Q: What does MACE-MPA-0 (machine-learned potential) give for a neutral Ge self-interstitial (Ge(i)) in trigonal Si3GeSn2 (P3m1, No. 156) (24-atom cell, μ_i = μ_i(pure element))?
A: The defect formation enthalpy ΔH_f is 2.28 eV.

Task: estimate the PBEsol result for a neutral C monovacancy (V(C)) (next to 2 Si) in monoclinic SnSi4C2Ge3 (Cm, No. 8) (30-atom cell, μ_i = μ_i(pure element)).
Answer: defect formation enthalpy ΔH_f 0.60 eV

Task: estimate the optB88-vdW result for a neutral W interstitial in TaWS3Te (P3m1) (24-atom cell, from the pure elements).
Answer: defect formation enthalpy ΔH_f 1.14 eV

Q: What does PET-OMat-S (machine-learned potential) give for a neutral Ga-on-Al antisite (Ga(Al)) (site 2 of 2) in monoclinic Ga3AlSb4 (Pm, No. 6) (32-atom cell, μ_i = μ_i(pure element))?
A: The defect formation enthalpy ΔH_f is 0.01 eV.

Q: What does PBEsol give for a neutral Si monovacancy (V(Si)) in cubic Sc4Ir7Si6 (Im-3m, No. 229) (34-atom cell, μ_i = μ_i(pure element))?
A: The defect formation enthalpy ΔH_f is 3.86 eV.

Q: What does r2SCAN+D3(BJ) give for a neutral Te vacancy (next to 2 Sn and 1 Zr) in a sheet of ZrSnTe4 (36-atom cell, from the pure elements) (remark: doubtful: it includes the strain energy of another functional's geometry)?
A: The defect formation enthalpy ΔH_f is 0.45 eV.

Task: estimate the PBEsol result for a neutral Pd vacancy (site 1 of 2) in MnPd2 (Pnma) (24-atom cell, Mn-rich).
Answer: defect formation enthalpy ΔH_f 1.62 eV

Task: estimate the PBEsol result for a neutral O vacancy (next to 1 Al and 1 Nb) in Pb2AlNbO6 (P4/mmm) (30-atom cell, from the pure elements).
Answer: defect formation enthalpy ΔH_f 5.20 eV

Task: estimate the PBE result for a neutral N monovacancy (V(N)) (site 3 of 8) in monoclinic Ge3Si3N8 (Pm, No. 6) (28-atom cell, μ_i = μ_i(pure element)) (remark: doubtful: it includes the strain energy of another functional's geometry).
Answer: defect formation enthalpy ΔH_f 2.94 eV

Q: What does SevenNet-l3i5 (machine-learned potential) give for a neutral S monovacancy (v(S)) (next to 3 V) in hexagonal MoVS4 (P-6m2, No. 187) (24-atom cell, μ_i = μ_i(pure element)) (remark: doubtful: it includes the strain energy of another functional's geometry)?
A: The defect formation enthalpy ΔH_f is 1.61 eV.

Q: What does r2SCAN give for a neutral N vacancy (next to 3 Si) in HfSi5N8 (I-4) (28-atom cell, from the pure elements) (remark: doubtful: it includes the strain energy of another functional's geometry)?
A: The defect formation enthalpy ΔH_f is 5.28 eV.

Task: estimate the PET-OMat-S (machine-learned potential) result for a neutral Hf-on-In antisite in Hf3InN4 (Pm-3m) (32-atom cell, from the pure elements).
Answer: defect formation enthalpy ΔH_f -4.94 eV

Task: estimate the PBEsol result for a neutral Pb monovacancy (V(Pb)) (next to 3 S and 3 Se) in trigonal Pb3S2Se (P-3m1, No. 164) (24-atom cell, μ_i = μ_i(pure element)).
Answer: defect formation enthalpy ΔH_f 2.26 eV

Task: estimate the r2SCAN result for a neutral Hf monovacancy (V(Hf)) in trigonal HfTa2C3 (P-3m1, No. 164) (24-atom cell, μ_i = μ_i(pure element)).
Answer: defect formation enthalpy ΔH_f 6.10 eV

Q: What does PBE give for a neutral O interstitial defect (O(i)) in tetragonal Nb5CN4 (I4/m, No. 87) (30-atom cell, μ_i = μ_i(pure element)) (remark: doubtful: it includes the strain energy of another functional's geometry)?
A: The defect formation enthalpy ΔH_f is 1.88 eV.

Q: What does PBE give for a neutral F monovacancy (V(F)) in rutile MgF2 (P42/mnm, No. 136) (F-rich limit, 24-atom supercell)?
A: The defect formation enthalpy ΔH_f is 6.83 eV.

Task: estimate the PET-OMAD-S (machine-learned potential) result for a neutral S monovacancy (V(S)) in Zr2CS MAX phase (32-atom cell, μ_i = μ_i(pure element)).
Answer: defect formation enthalpy ΔH_f 4.07 eV

Task: estimate the SevenNet-l3i5 (machine-learned potential) result for a neutral Te-on-Ti antisite (Te(Ti)) in hexagonal WTiS2Te2 (P-6m2, No. 187) (24-atom cell, μ_i = μ_i(pure element)) (remark: doubtful: it includes the strain energy of another functional's geometry).
Answer: defect formation enthalpy ΔH_f 4.90 eV

Task: estimate the SevenNet-0 (machine-learned potential) result for a neutral O interstitial in Si (Ia-3) (32-atom cell, from the pure elements).
Answer: defect formation enthalpy ΔH_f -2.87 eV

Task: estimate the PBEsol result for a neutral Se monovacancy (V(Se)) in antifluorite K2Se (Fm-3m, No. 225) (Se-rich limit, 24-atom supercell) (remark: doubtful: it includes the strain energy of another functional's geometry).
Answer: defect formation enthalpy ΔH_f 4.64 eV

Task: estimate the r2SCAN+D3(BJ) result for a neutral Se monovacancy (V(Se)) (next to 3 Hf) in trigonal Hf3SnSe8 (P-3m1, No. 164) (36-atom cell, μ_i = μ_i(pure element)).
Answer: defect formation enthalpy ΔH_f 2.20 eV

Task: estimate the rSCAN result for a neutral Pb monovacancy (V(Pb)) in galena (PbS) (Fm-3m, No. 225) (Pb-rich limit, 32-atom supercell).
Answer: defect formation enthalpy ΔH_f 2.72 eV

Q: What does PBEsol give for a neutral O interstitial defect (O(i)) in triclinic HfZrTi4N6 (P-1, No. 2) (24-atom cell, μ_i = μ_i(pure element)) (remark: doubtful: it relaxed to a cell whose proportions differ from the given one's by over 8%)?
A: The defect formation enthalpy ΔH_f is 1.43 eV.

Q: What does r2SCAN give for a neutral As monovacancy (V(As)) in tetragonal Al3As2Sb (I-4m2, No. 119) (30-atom cell, μ_i = μ_i(pure element))?
A: The defect formation enthalpy ΔH_f is 4.54 eV.

Q: What does PET-OMat-S (machine-learned potential) give for a neutral S-on-Se antisite (S(Se)) in monoclinic PdSeS (P21/c, No. 14) (24-atom cell, μ_i = μ_i(pure element)) (remark: doubtful: it includes the strain energy of another functional's geometry)?
A: The defect formation enthalpy ΔH_f is -0.08 eV.

Task: estimate the SevenNet-l3i5 (machine-learned potential) result for a neutral O monovacancy (V(O)) in cubic SrBaNb2O6 (Fm-3m, No. 225) (30-atom cell, μ_i = μ_i(pure element)).
Answer: defect formation enthalpy ΔH_f 5.83 eV

Q: What does PBE give for a neutral Y monovacancy (V(Y)) (site 2 of 3) in monoclinic La2Y3LuO9 (Cm, No. 8) (30-atom cell, μ_i = μ_i(pure element))?
A: The defect formation enthalpy ΔH_f is 12.25 eV.

Q: What does MACE-MPA-0 (machine-learned potential) give for a neutral Ga vacancy (site 4 of 4) in InGa2N3 (P3m1) (36-atom cell, from the pure elements)?
A: The defect formation enthalpy ΔH_f is 6.03 eV.

Q: What does PET-OMAD-S (machine-learned potential) give for a neutral Sn self-interstitial (Sn(i)) in orthorhombic SnGe3 (Pmn21, No. 31) (Sn-rich limit, 32-atom supercell)?
A: The defect formation enthalpy ΔH_f is 2.03 eV.

Task: estimate the PBEsol result for a neutral Li monovacancy (V(Li)) in orthorhombic LiMgN (24-atom cell, μ_i = μ_i(pure element)).
Answer: defect formation enthalpy ΔH_f 1.95 eV

Q: What does PBEsol give for a neutral Fe-on-Cu antisite (10-fold site) in CuFeSe2 (P-42m) (32-atom cell, from the pure elements)?
A: The defect formation enthalpy ΔH_f is -0.22 eV.

Task: estimate the PBEsol result for a neutral Se-on-Sb antisite (Se(Sb)) (next to 1 Se and 5 Te) in triclinic Sb4SeTe5 (P-1, No. 2) (30-atom cell, μ_i = μ_i(pure element)) (remark: doubtful).
Answer: defect formation enthalpy ΔH_f 0.96 eV